Relaxed structures from a DFT study of an N vacancy near the interface of SiO2 on the polar faces of Al0.25Ga0.75N

They can include metastable forms and reference structures, such as a clean host or a free molecule. Learned potentials proposed many of the starting structures, and made any amorphous part.

A periodic cell (Al20Ga59H6N74O73Si33, net moment 1 μB), relaxed in HSE06:
265
Lattice="11.4786 0 0 -0.4415 11.4701 0 0.8757 -0.6175 24.9292" pbc="T T T"
N 2.207 8.811 0.332
N 8.486 7.175 0.499
N 4.614 11.039 0.583
N 9.395 4.15 0.706
N 3.292 5.714 0.735
N 0.152 6.444 0.713
N 5.419 7.936 0.678
N 6.225 4.891 0.771
N 1.882 0.394 0.866
N 7.214 1.888 0.894
N 1.037 3.389 0.868
N 10.745 9.563 0.862
N 7.778 10.32 0.865
N 10.368 1.131 0.953
N 4.127 2.666 0.979
Ga 1.919 7.04 1.249
Ga 10.287 7.711 1.239
Ga 3.986 9.265 1.166
Ga 3.748 0.809 1.339
Ga 11.154 4.695 1.344
Ga 8.021 5.404 1.258
Ga 7.202 8.513 1.306
Al 1.054 10.047 1.274
Ga 6.77 0.064 1.369
Ga 9.004 2.385 1.424
Ga 2.793 3.965 1.438
Al 5.012 6.194 1.383
Al 0.597 1.644 1.462
Ga 5.9 3.162 1.515
Al 9.481 10.854 1.452
N 10.282 7.722 3.221
N 1.118 9.982 3.2
N 6.766 0.073 3.322
N 3.76 0.8 3.313
N 0.644 1.64 3.329
N 11.18 4.694 3.293
N 8.039 5.453 3.252
N 5.012 6.265 3.298
N 1.994 7.027 3.254
N 7.164 8.492 3.266
N 9.454 10.794 3.326
N 8.976 2.402 3.367
N 5.912 3.209 3.428
N 2.827 3.994 3.374
Ga 1.968 0.324 3.886
Ga 10.336 1.126 3.934
Ga 1.042 3.437 3.949
Ga 9.399 4.21 3.931
Al 6.326 4.981 3.931
Al 3.273 5.754 3.917
Ga 0.175 6.486 3.88
Ga 8.527 7.22 3.902
Al 2.406 8.775 3.859
Ga 10.791 9.499 3.87
Ga 7.668 10.282 3.931
Ga 7.207 1.866 3.98
Ga 4.136 2.629 3.958
Al 5.484 7.995 3.954
Ga 4.59 10.911 3.986
N 1.952 0.343 5.831
N 6.337 4.974 5.826
N 3.249 5.758 5.819
N 5.444 8.014 5.834
N 2.428 8.742 5.797
N 10.792 9.514 5.817
N 10.333 1.115 5.87
N 7.206 1.842 5.915
N 4.124 2.651 5.896
N 1.007 3.446 5.881
N 9.454 4.22 5.878
N 0.202 6.456 5.853
N 8.539 7.25 5.856
N 7.638 10.312 5.89
N 4.619 11.031 5.96
Al 1.944 6.986 6.421
Al 6.788 0.096 6.512
Ga 3.708 0.849 6.499
Ga 0.63 1.624 6.476
Ga 8.996 2.402 6.46
Ga 5.909 3.186 6.495
Ga 2.791 3.961 6.458
Al 11.197 4.699 6.455
Ga 8.092 5.466 6.523
Ga 5.023 6.235 6.527
Ga 10.321 7.745 6.465
Ga 7.206 8.513 6.527
Al 4.163 9.264 6.456
Ga 1.074 10.035 6.455
Ga 9.449 10.784 6.455
N 11.197 4.67 8.339
N 1.945 6.965 8.324
N 6.783 0.111 8.403
N 0.662 1.579 8.419
N 8.992 2.388 8.38
N 5.878 3.23 8.45
N 2.822 3.923 8.394
N 10.292 7.772 8.411
N 4.193 9.229 8.374
N 1.083 10.094 8.421
N 9.456 10.768 8.391
N 3.682 0.891 8.452
N 8.048 5.446 8.475
N 5.074 6.244 8.512
N 7.153 8.484 8.482
Al 4.128 2.681 8.947
Ga 0.134 6.464 8.939
Ga 2.397 8.762 8.918
Ga 10.323 1.104 8.975
Ga 7.224 1.915 9.032
Ga 1.045 3.392 9.038
Ga 9.43 4.167 9.02
Ga 3.287 5.685 9.036
Ga 7.679 10.286 9.016
Ga 4.576 11.043 9.024
Al 1.967 0.371 9.052
Al 6.334 4.951 9.146
Ga 8.532 7.239 9.115
Ga 10.794 9.539 9.079
Al 5.437 8.009 9.159
N 4.097 2.73 10.783
N 10.311 1.117 10.877
N 9.445 4.106 10.93
N 0.169 6.488 10.863
N 2.372 8.688 10.852
N 7.71 10.293 10.93
N 2 0.387 11.002
N 7.266 1.918 10.979
N 1.001 3.309 10.983
N 3.213 5.725 11.018
N 4.542 11.023 11.015
N 6.325 4.933 11.105
N 8.55 7.242 11.054
N 5.357 8.079 11.148
N 10.842 9.58 11.079
Al 1.888 6.955 11.176
Ga 6.805 0.114 11.52
Ga 3.811 0.999 11.488
Ga 11.208 4.674 11.524
Ga 9.448 10.833 11.546
Al 0.557 1.539 11.557
Al 9.034 2.37 11.552
Ga 5.831 3.082 11.584
Ga 1.19 10.05 11.572
Ga 2.757 3.893 11.651
Ga 8.172 5.406 11.666
Ga 10.348 7.738 11.741
Ga 7.232 8.542 11.688
Al 3.955 9.335 11.654
Ga 4.982 6.218 11.804
O 5.082 1.99 13.034
O 2.689 9.723 13.108
O 11.718 0.943 13.171
O 9.326 2.135 13.242
H 2.806 3.786 13.174
O 6.94 -0.073 13.289
O 11.379 5.149 13.259
H 10.564 7.852 13.259
O 8.693 5.244 13.382
O 7.536 8.918 13.455
O 4.973 6.058 13.631
O 9.086 11.044 13.726
Si 10.304 1.081 13.95
Si 7.503 10.41 14.036
Si 10.08 5.235 14.192
Si 5.205 2.269 14.645
O 3.265 7.692 14.663
Si 2.998 9.273 14.689
O 6.375 3.411 14.787
O 4.38 10.045 14.931
Si 4.135 6.353 14.973
O 3.728 2.704 15.143
O 10.168 4.001 15.225
O 2.999 5.216 15.239
O 10.08 6.547 15.177
O 10.635 1.456 15.484
O 5.611 1.012 15.558
O 6.92 10.474 15.555
O 1.158 3.227 15.689
Si 2.69 3.737 15.821
O 1.859 9.549 15.802
O 7.743 5.578 15.899
Si 5.377 10.915 15.856
Si 11.071 2.946 16.011
Si 7.118 4.065 16.079
O 5.04 6.561 16.342
Si 8.935 6.657 16.293
O 8.619 8.25 16.531
O 10.892 9.648 16.638
O 8.139 3.005 16.743
Si 0.941 9.389 17.146
O 5.927 4.256 17.163
O 2.981 3.775 17.387
Si 9.452 9.382 17.355
O 4.909 10.571 17.354
O 10.623 3.045 17.576
O 8.589 10.729 17.639
Si 5.58 5.75 17.675
O 9.454 6.165 17.745
O 1.05 7.931 17.892
Si 9.07 2.956 18.079
O 1.405 10.538 18.212
O 6.909 6.264 18.501
Si 3.117 4.599 18.745
O 4.376 5.622 18.733
O 9.867 8.907 18.849
Si 5.372 -0.459 18.907
O 8.88 1.578 18.874
O 1.808 5.529 18.947
Si 8.421 5.766 18.927
Si 8.463 0.031 18.969
O 4.477 0.883 19.104
O 8.581 4.154 19.07
O 6.892 -0.064 19.192
Si 1.363 7.054 19.248
Si 1.67 -0.38 19.739
O 3.369 3.421 19.809
O 4.445 9.722 19.784
O 2.098 1.162 19.962
O 2.603 7.796 19.964
Si 3.578 1.844 20.071
Si 9.947 9.835 20.183
O 11.178 10.868 20.171
O 8.9 6.488 20.284
O 11.565 6.884 20.253
O 8.652 10.776 20.273
Si 3.253 9.085 20.684
O 2.126 10.237 20.769
Si 10.181 7.12 21.05
O 10.043 8.712 21.32
O 4.349 1.885 21.486
O 5.779 -0.26 22.099
O 3.588 8.625 22.21
Si 5.243 1.158 22.596
O 10.087 6.457 22.559
O 6.14 8.628 23.142
O 1.451 7.325 23.18
O 5.33 4.155 23.258
O 11.465 4.279 23.308
O 6.441 1.928 23.376
O 10.194 1.914 23.405
O 8.769 4.095 23.416
O 2.746 4.737 23.362
O 7.405 6.252 23.397
O 1.542 0.91 23.549
O 4.703 6.588 23.536
Si 2.6 8.389 23.492
Ga 6.021 10.363 23.524
O 8.204 -0.571 23.59
O 8.732 8.329 23.588
O 1.966 9.897 23.614
O 4.117 0.668 23.731
Ga 7.005 3.704 23.741
Ga 1.171 5.587 23.678
Si 8.955 6.743 23.683
O 10.336 10.348 23.653
Si 10.2 3.457 23.818
Si 6.156 7.234 23.83
Ga 11.277 0.593 23.9
Si 4.205 5.075 23.86
Si 2.712 -0.047 24.037
Si 8.865 9.853 24.025
H 8.053 1.238 24.8
H 1.939 2.748 24.774
H 11.56 9.049 24.772
H 5.09 2.073 24.894

A periodic cell (Al20Ga59H6N74O73Si33, charge -1), relaxed in HSE06:
265
Lattice="11.4786 0 0 -0.4415 11.4701 0 0.8757 -0.6175 24.9292" pbc="T T T"
N 2.132 8.79 0.25
N 8.474 7.178 0.504
N 4.594 10.997 0.62
N 9.384 4.149 0.709
N 3.285 5.708 0.738
N 0.134 6.443 0.705
N 5.406 7.944 0.69
N 6.208 4.893 0.785
N 1.874 0.379 0.859
N 7.202 1.884 0.906
N 1.033 3.386 0.876
N 10.725 9.566 0.861
N 7.769 10.322 0.873
N 10.36 1.131 0.963
N 4.119 2.643 1
Ga 1.911 7.048 1.238
Ga 10.276 7.712 1.242
Ga 11.148 4.696 1.343
Ga 8.008 5.407 1.262
Ga 7.179 8.518 1.317
Ga 3.871 9.212 1.296
Al 1.051 10.027 1.266
Ga 6.748 0.055 1.388
Ga 3.747 0.773 1.37
Ga 8.992 2.384 1.432
Ga 2.794 3.959 1.445
Al 5 6.215 1.399
Al 0.598 1.635 1.465
Ga 5.89 3.159 1.527
Al 9.47 10.852 1.463
N 1.968 6.992 3.249
N 10.28 7.719 3.225
N 1.091 9.984 3.195
N 6.791 0.097 3.339
N 3.784 0.761 3.341
N 0.654 1.637 3.332
N 11.177 4.689 3.295
N 8.035 5.456 3.257
N 5.009 6.302 3.316
N 7.179 8.499 3.276
N 9.457 10.797 3.336
N 8.983 2.41 3.375
N 5.911 3.22 3.44
N 2.838 3.983 3.382
Al 2.472 8.78 3.7
Ga 1.98 0.308 3.884
Ga 10.343 1.127 3.932
Ga 1.047 3.437 3.944
Ga 9.399 4.216 3.93
Al 6.315 5.002 3.933
Al 3.272 5.757 3.912
Ga 0.178 6.484 3.876
Ga 8.524 7.226 3.901
Ga 10.796 9.497 3.868
Ga 7.673 10.289 3.935
Ga 7.212 1.875 3.985
Ga 4.141 2.604 3.961
Al 5.47 8.081 3.979
Ga 4.65 10.829 4.029
N 2.453 8.745 5.746
N 1.96 0.344 5.835
N 6.343 4.974 5.832
N 3.257 5.757 5.82
N 10.798 9.513 5.821
N 10.339 1.119 5.873
N 7.218 1.851 5.926
N 4.13 2.655 5.905
N 1.012 3.447 5.881
N 9.461 4.225 5.882
N 0.207 6.456 5.857
N 8.547 7.25 5.861
N 5.467 8.003 5.87
N 7.647 10.316 5.903
N 4.636 11.056 6.016
Ga 2.797 3.965 6.45
Al 1.958 7.003 6.388
Al 4.176 9.27 6.428
Ga 1.1 10.019 6.417
Ga 9.459 10.785 6.449
Al 6.801 0.106 6.523
Ga 3.718 0.853 6.5
Ga 0.638 1.623 6.466
Ga 9.005 2.408 6.458
Ga 5.914 3.188 6.493
Al 11.205 4.703 6.45
Ga 8.097 5.469 6.521
Ga 5.032 6.236 6.525
Ga 10.328 7.744 6.457
Ga 7.217 8.514 6.532
N 11.205 4.67 8.34
N 1.954 6.969 8.311
N 6.801 0.117 8.419
N 0.667 1.582 8.416
N 9.001 2.393 8.383
N 2.827 3.924 8.394
N 10.297 7.771 8.409
N 4.201 9.228 8.368
N 1.092 10.091 8.403
N 9.465 10.771 8.393
N 3.684 0.896 8.465
N 5.885 3.232 8.455
N 8.054 5.447 8.48
N 5.081 6.241 8.519
N 7.166 8.486 8.493
Al 4.134 2.685 8.944
Ga 0.145 6.467 8.923
Ga 2.409 8.765 8.899
Al 1.967 0.366 9.031
Ga 10.33 1.108 8.967
Ga 7.233 1.921 9.032
Ga 1.052 3.392 9.031
Ga 9.438 4.171 9.017
Ga 3.293 5.688 9.024
Ga 7.689 10.287 9.015
Ga 4.585 11.04 9.001
Al 6.34 4.952 9.146
Ga 8.54 7.239 9.113
Al 5.444 8.009 9.148
Ga 10.805 9.537 9.057
N 4.104 2.731 10.786
N 2.379 8.69 10.84
N 10.316 1.12 10.875
N 9.453 4.109 10.931
N 0.177 6.488 10.854
N 7.716 10.293 10.933
N 1.994 0.381 10.988
N 7.274 1.921 10.982
N 1.008 3.31 10.982
N 3.22 5.725 11.015
N 4.549 11.021 11.007
N 6.332 4.933 11.11
N 8.558 7.24 11.056
N 5.364 8.079 11.148
N 10.845 9.577 11.065
Al 1.896 6.957 11.155
Ga 3.804 0.987 11.438
Ga 6.808 0.116 11.514
Al 0.562 1.54 11.55
Al 9.041 2.372 11.549
Ga 11.217 4.677 11.516
Ga 1.19 10.043 11.543
Ga 9.456 10.833 11.525
Ga 5.839 3.082 11.587
Ga 2.764 3.895 11.648
Al 3.961 9.333 11.646
Ga 8.178 5.406 11.665
Ga 10.357 7.738 11.73
Ga 7.239 8.542 11.684
Ga 4.988 6.22 11.798
O 5.114 2.012 13.043
O 2.713 9.702 13.105
O 11.726 0.951 13.168
O 9.332 2.139 13.242
H 2.809 3.793 13.173
H 10.579 7.854 13.248
O 6.943 -0.077 13.285
O 11.382 5.153 13.256
O 8.697 5.244 13.387
O 7.546 8.917 13.453
O 4.979 6.067 13.631
O 9.093 11.047 13.733
Si 10.311 1.083 13.946
Si 7.512 10.411 14.03
Si 10.086 5.239 14.191
Si 5.226 2.278 14.648
O 3.285 7.697 14.699
Si 3.008 9.275 14.689
O 6.389 3.425 14.804
O 4.377 10.064 14.945
Si 4.151 6.352 14.98
O 3.745 2.703 15.148
O 10.183 4.01 15.231
O 3.013 5.215 15.243
O 10.085 6.553 15.177
O 10.645 1.461 15.48
O 6.93 10.472 15.55
O 5.635 1.022 15.565
O 1.172 3.226 15.69
Si 2.706 3.736 15.822
O 1.849 9.551 15.786
O 7.754 5.578 15.911
Si 5.391 10.923 15.859
Si 11.084 2.948 16.009
Si 7.134 4.066 16.096
O 5.06 6.545 16.349
Si 8.944 6.66 16.297
O 8.619 8.251 16.536
O 10.883 9.655 16.631
O 8.159 3.004 16.751
Si 0.935 9.391 17.133
O 5.95 4.248 17.189
O 2.997 3.773 17.388
Si 9.448 9.387 17.358
O 4.939 10.574 17.36
O 10.642 3.042 17.577
O 8.58 10.731 17.646
Si 5.594 5.744 17.688
O 9.467 6.169 17.748
O 1.036 7.931 17.877
Si 9.09 2.956 18.086
O 1.401 10.545 18.19
O 6.923 6.264 18.51
Si 3.123 4.598 18.748
O 4.385 5.619 18.741
O 9.868 8.911 18.849
Si 5.381 -0.456 18.914
O 8.899 1.579 18.883
O 1.812 5.53 18.931
Si 8.437 5.771 18.934
Si 8.468 0.035 18.982
O 4.477 0.883 19.09
O 8.603 4.158 19.073
O 6.897 -0.045 19.21
Si 1.36 7.055 19.235
Si 1.673 -0.376 19.721
O 3.372 3.42 19.811
O 4.454 9.723 19.782
O 2.102 1.165 19.948
O 2.609 7.803 19.923
Si 3.586 1.841 20.07
O 11.566 6.877 20.243
Si 9.956 9.836 20.186
O 11.179 10.878 20.15
O 8.911 6.498 20.285
O 8.658 10.772 20.28
Si 3.253 9.08 20.673
O 2.128 10.235 20.738
Si 10.193 7.119 21.064
O 10.069 8.714 21.319
O 4.367 1.868 21.474
O 5.759 -0.287 22.138
O 3.555 8.601 22.191
Si 5.241 1.145 22.61
O 10.072 6.455 22.564
O 1.38 7.33 23.104
O 6.143 8.617 23.122
O 5.304 4.133 23.263
O 11.447 4.281 23.304
O 6.44 1.923 23.377
O 10.185 1.916 23.404
O 8.749 4.085 23.419
O 2.731 4.76 23.362
O 7.397 6.257 23.41
O 4.709 6.575 23.534
Si 2.533 8.387 23.46
O 8.166 -0.577 23.608
O 1.528 0.925 23.562
O 8.737 8.339 23.583
O 1.937 9.919 23.556
Ga 5.982 10.331 23.582
O 10.308 10.365 23.642
O 4.095 0.69 23.732
Ga 1.147 5.602 23.673
Si 8.942 6.753 23.693
Si 10.185 3.458 23.823
Ga 6.984 3.705 23.759
Ga 11.266 0.598 23.915
Si 4.194 5.075 23.867
Si 6.144 7.242 23.854
Si 2.699 -0.045 24.035
Si 8.843 9.862 24.035
H 8.038 1.232 24.811
H 1.937 2.743 24.782
H 11.536 9.049 24.772
H 5.074 2.039 24.915

A periodic cell (Al20Ga59H6N74O73Si33, charge -2, net moment 1 μB), relaxed in HSE06:
265
Lattice="11.4786 0 0 -0.4415 11.4701 0 0.8757 -0.6175 24.9292" pbc="T T T"
N 2.125 8.791 0.241
N 8.462 7.181 0.502
N 4.59 11.027 0.572
N 9.37 4.147 0.691
N 3.271 5.71 0.711
N 0.12 6.444 0.689
N 5.402 7.927 0.659
N 6.207 4.88 0.751
N 1.858 0.374 0.851
N 7.19 1.881 0.893
N 1.015 3.382 0.87
N 10.729 9.567 0.871
N 7.751 10.315 0.862
N 10.345 1.127 0.962
N 4.1 2.661 0.979
Ga 1.904 7.058 1.236
Ga 10.263 7.713 1.239
Ga 11.133 4.697 1.332
Ga 7.995 5.404 1.251
Ga 7.143 8.512 1.321
Ga 3.887 9.237 1.307
Al 1.067 10.016 1.292
Ga 6.726 0.054 1.382
Ga 3.733 0.788 1.354
Ga 8.975 2.384 1.423
Ga 2.775 3.973 1.438
Al 4.99 6.195 1.377
Al 0.584 1.63 1.465
Ga 5.874 3.156 1.512
Al 9.455 10.843 1.46
N 8.017 5.448 3.243
N 1.923 6.994 3.227
N 10.233 7.72 3.219
N 1.124 9.96 3.211
N 6.746 0.087 3.33
N 3.729 0.855 3.32
N 0.622 1.631 3.331
N 11.147 4.687 3.282
N 5.012 6.19 3.276
N 7.069 8.486 3.274
N 9.425 10.778 3.332
N 8.954 2.405 3.365
N 5.896 3.2 3.426
N 2.797 4.011 3.373
Al 2.627 8.761 3.717
Ga 1.967 0.3 3.871
Ga 10.309 1.117 3.912
Ga 4.105 2.649 3.946
Ga 1.022 3.44 3.927
Ga 9.376 4.213 3.914
Al 6.303 4.97 3.917
Al 3.25 5.791 3.891
Ga 0.153 6.49 3.853
Ga 8.459 7.234 3.88
Al 5.294 8.006 3.947
Ga 10.802 9.49 3.85
Ga 7.613 10.267 3.918
Ga 7.181 1.856 3.97
Ga 4.533 10.861 3.975
N 1.928 0.347 5.835
N 6.316 4.966 5.824
N 3.226 5.762 5.814
N 0.177 6.453 5.846
N 8.511 7.246 5.842
N 2.403 8.742 5.81
N 10.762 9.513 5.809
N 10.302 1.12 5.856
N 7.187 1.851 5.916
N 4.099 2.667 5.9
N 0.982 3.452 5.87
N 9.431 4.224 5.87
N 5.442 7.996 5.863
N 7.607 10.311 5.887
N 4.601 11.069 6.015
Ga 0.601 1.629 6.432
Ga 8.971 2.409 6.438
Ga 2.767 3.974 6.436
Al 11.173 4.705 6.432
Al 1.926 7.005 6.385
Ga 10.293 7.737 6.421
Al 4.141 9.269 6.384
Ga 1.066 10.013 6.398
Ga 9.416 10.784 6.412
Al 6.762 0.106 6.498
Ga 3.691 0.861 6.48
Ga 5.884 3.187 6.482
Ga 8.065 5.468 6.502
Ga 5.002 6.237 6.509
Ga 7.177 8.507 6.505
N 11.169 4.671 8.327
N 1.919 6.959 8.322
N 6.768 0.12 8.4
N 0.619 1.595 8.387
N 8.964 2.398 8.367
N 2.797 3.925 8.39
N 10.253 7.757 8.379
N 4.173 9.222 8.351
N 1.04 10.088 8.404
N 9.415 10.78 8.36
N 3.647 0.901 8.465
N 5.852 3.231 8.452
N 8.02 5.443 8.467
N 5.05 6.235 8.515
N 7.134 8.483 8.479
Ga 10.287 1.11 8.937
Al 4.105 2.691 8.937
Ga 0.106 6.467 8.905
Ga 2.383 8.764 8.86
Al 1.912 0.375 8.961
Ga 7.199 1.918 9.016
Ga 1.019 3.399 9.008
Ga 9.403 4.173 9.003
Ga 3.265 5.686 9.02
Ga 10.733 9.528 8.992
Ga 7.645 10.286 8.989
Ga 4.558 11.027 8.96
Al 6.31 4.95 9.139
Ga 8.5 7.233 9.093
Al 5.413 8.006 9.13
N 4.074 2.716 10.795
N 0.139 6.493 10.837
N 2.336 8.705 10.829
N 1.919 0.378 10.919
N 10.277 1.123 10.85
N 9.423 4.111 10.924
N 7.664 10.295 10.909
N 7.248 1.916 10.964
N 0.981 3.316 10.963
N 3.189 5.726 11.024
N 8.519 7.232 11.04
N 10.749 9.563 10.999
N 4.511 11.006 10.981
N 6.306 4.93 11.109
Al 1.86 6.962 11.132
N 5.336 8.073 11.129
Ga 3.728 0.943 11.292
Ga 1.076 10.037 11.327
Ga 6.759 0.12 11.501
Al 0.519 1.554 11.51
Al 9.007 2.373 11.531
Ga 11.189 4.683 11.499
Ga 9.397 10.841 11.49
Ga 5.821 3.081 11.596
Ga 2.733 3.89 11.653
Ga 8.153 5.405 11.671
Ga 10.309 7.733 11.706
Ga 7.205 8.541 11.661
Al 3.938 9.316 11.667
Ga 4.966 6.225 11.792
O 11.721 0.989 13.137
O 5.223 2.102 13.089
O 9.314 2.155 13.228
H 2.779 3.771 13.178
O 11.39 5.163 13.237
H 10.547 7.872 13.22
O 2.914 9.555 13.164
O 6.919 -0.108 13.269
O 8.712 5.27 13.392
O 7.563 8.914 13.428
O 4.991 6.124 13.631
O 9.094 11.063 13.679
Si 10.309 1.103 13.915
Si 7.523 10.409 13.999
Si 10.106 5.251 14.188
Si 5.309 2.314 14.684
Si 3.113 9.252 14.763
O 6.438 3.484 14.89
Si 4.228 6.327 15.032
O 3.374 7.689 14.953
O 4.429 10.101 15.079
O 3.81 2.673 15.193
O 10.235 4.018 15.227
O 3.087 5.184 15.242
O 10.124 6.559 15.186
O 10.661 1.468 15.451
O 7.014 10.49 15.54
O 5.755 1.06 15.594
O 1.229 3.207 15.68
Si 2.763 3.716 15.833
O 1.87 9.574 15.772
Si 5.493 10.964 15.911
Si 11.136 2.943 15.989
O 7.838 5.559 15.985
Si 7.216 4.051 16.183
Si 9.013 6.664 16.335
O 5.185 6.442 16.374
O 8.664 8.251 16.57
O 10.905 9.687 16.659
O 8.253 2.97 16.786
Si 0.971 9.416 17.124
O 6.075 4.196 17.327
O 3.041 3.786 17.402
Si 9.477 9.399 17.394
O 5.119 10.635 17.434
O 10.733 3.03 17.569
O 8.584 10.724 17.707
Si 5.689 5.706 17.754
O 9.559 6.191 17.783
O 1.065 7.96 17.883
Si 9.195 2.944 18.114
O 1.45 10.571 18.176
O 7.009 6.258 18.568
Si 3.172 4.619 18.757
O 4.45 5.62 18.775
O 9.023 1.576 18.932
O 1.872 5.567 18.918
O 9.909 8.914 18.878
Si 5.469 -0.409 18.985
Si 8.533 5.772 18.968
Si 8.53 0.051 19.055
O 4.523 0.907 19.117
O 8.718 4.16 19.088
Si 1.413 7.087 19.237
O 6.964 0.044 19.34
Si 1.723 -0.353 19.706
O 3.4 3.444 19.825
O 4.526 9.746 19.808
O 2.129 1.195 19.921
O 2.665 7.845 19.906
Si 3.612 1.864 20.081
O 11.235 10.885 20.143
Si 10.023 9.835 20.215
O 8.994 6.5 20.318
O 11.637 6.881 20.262
O 8.723 10.766 20.337
Si 3.307 9.111 20.683
O 2.193 10.278 20.723
Si 10.273 7.122 21.102
O 10.166 8.718 21.346
O 4.363 1.887 21.494
O 5.751 -0.28 22.123
O 3.569 8.617 22.199
Si 5.235 1.144 22.619
O 10.119 6.461 22.597
O 1.393 7.325 23.078
O 6.154 8.618 23.103
O 5.303 4.13 23.244
O 11.454 4.265 23.291
O 2.728 4.764 23.329
O 6.44 1.919 23.373
O 10.183 1.91 23.387
O 8.75 4.076 23.38
O 7.41 6.261 23.379
O 4.716 6.571 23.497
Si 2.532 8.39 23.461
O 1.923 9.919 23.53
O 8.176 -0.579 23.572
O 1.518 0.923 23.553
O 8.748 8.341 23.557
Ga 5.987 10.335 23.566
O 10.31 10.361 23.65
O 4.082 0.683 23.725
Ga 6.985 3.705 23.745
Ga 1.145 5.6 23.666
Si 8.948 6.758 23.694
Si 10.181 3.453 23.806
Si 4.19 5.076 23.845
Si 6.148 7.239 23.832
Ga 11.258 0.597 23.92
Si 2.684 -0.053 24.031
Si 8.84 9.86 24.028
H 8.023 1.226 24.799
H 1.92 2.733 24.777
H 11.555 9.056 24.782
H 5.055 2.073 24.896
